Computed values

We ran r²SCAN on an In atom (bonded to 6 O; 3.97 Å from the defect) at an O vacancy holding two H (charge 0; as two H on metals; the missing O was bonded to 2 In and 1 Ga; nearest metals Ga at 1.8 Å, In at 2.3 Å, In at 2.4 Å, Ga at 3.2 Å and Ga at 3.4 Å) in a-InGaZnO₄ (low density, 5.24 g/cc) (remark: such values missed their lab check, which had only other elements; a learned potential made the glass) and found that its QCC C_Q for In-115 is 161 MHz and its EFG asymmetry parameter η is 0.27.